Simulation summary

DFT-r2SCAN predicts that orthorhombic MgTi₂Pt₃ (No. 65) has a D(EF) of 0.54 per eV per atom.
DFT-r2SCAN predicts that tetragonal TaCoRh₂ (No. 123) has a formation enthalpy of -0.46 eV per atom.